formula	symmetry	system	theory	remark	frequency of the lowest Γ-point optical mode (negative values denote imaginary frequencies) [1/cm]
antifluorite Mg₂Sn	-	-	AM05	-	190.4
GeS₈Si₂Sn	Pmmm, No. 47	-	MACE-MPA-0 (machine-learned potential)	-	-208.0
Al₂O₃	R3m, No. 160	+0.75% biaxial strain parallel to (0001)	SevenNet-l3i5 (machine-learned potential)	-	213.3
Al₂AsGaSb₂	Imm2, No. 44	P = 3 GPa	MACE-MPA-0 (machine-learned potential)	-	66.23
NbO₄Sc	I4̄m2, No. 119	-	MACE-MPA-0 (machine-learned potential)	-	-68.89
corderoite (Hg3S2Cl2)	I213	at 2 GPa	PBE+D3(BJ)	-	35.31
HfO₆SnSr₂	Fm3̄m, No. 225	P = 4 GPa	DFT (PBE)	-	-169.7
GeSi2C2Sn	Imm2	-	MACE-MPA-0 (machine-learned potential)	doubtful: it relaxed to a cell whose proportions differ from the given one's by over 8%	76.26